First-principles data

Pt2Ga2O7 (Fd-3m, no. 227) was studied in r2SCAN, where its distance to the next valence band equals 0.00 eV.
Sm5Tb3N8 (R-3m) was studied in r2SCAN, where its distance to the next valence band equals 0.00 eV.